Calculated properties

LaAuZnAs<sub>2</sub> (P3m1) by r²SCAN+D3(BJ)-ATM -> formation energy -0.82 eV/atom
Mo<sub>2</sub>RuCu (P4mm) by TM -> density of states within about 0.2 eV of the Fermi level 1.006 states/eV per atom, mean Fermi velocity 2.558 10⁵ m/s
Ag2ZnSiS4 (I-42m) by DFT (r2SCAN) (remark: doubtful: two programs disagree under PBEsol) -> hole mass (harmonic mean over directions) 1.088 m_e
FeGa<sub>2</sub>Te<sub>4</sub> (P-42m) by SCAN+rVV10 (remark: not the ground state) -> density of states within about 0.2 eV of the Fermi level 0.051 states/eV per atom, spin polarisation near the Fermi level 50.78 %, largest spin moment on one atom 3.313 μB
RuCuAl<sub>2</sub> (Fm-3m) by PBEsol+DMFT -> largest lasting moment of a d shell in the paramagnet 0.068 μB, largest instantaneous moment of a d shell 1.351 μB, mass enhancement of the quasiparticles 1.094
Sc<sub>2</sub>NbZn (P4/mmm), biaxial ε<sub>∥</sub> = -3.6%, (100) plane by hybrid DFT (HSE06) -> density of states within about 0.2 eV of the Fermi level 0.597 states/eV per atom, mean Fermi velocity 4.292 10⁵ m/s, energy relative to the unstrained cell 25.24 meV/atom, mean in-plane stress, positive in tension -6.247 GPa
reidite-type HfSiO<sub>4</sub>, biaxial ε<sub>∥</sub> = +2.4%, (110) plane by DFT (r2SCAN) -> theoretical smallest direct gap 5.442 eV
KBr<sub>2</sub> (R-3m) by r²SCAN+D3(BJ)-ATM -> static dielectric constant 11.9
Hf<sub>2</sub>VIrO<sub>8</sub> (Cmm2) by DFT-PBEsol -> bulk modulus 242 GPa
Ga<sub>2</sub>H<sub>2</sub>IBr<sub>3</sub> (P3m1) by MS2 -> theoretical band gap 0.00 eV
VRh (P2/m) by hybrid DFT (HSE06) -> density of states within about 0.2 eV of the Fermi level 0.458 states/eV per atom
TaRuRhCu (Pmmm) by DFT-PBEsol -> Poisson's ratio (Hill average) 0.317, longitudinal speed of sound in a polycrystal 5.495 km/s, transverse speed of sound in a polycrystal 2.847 km/s, elastic Debye temperature 395.4 K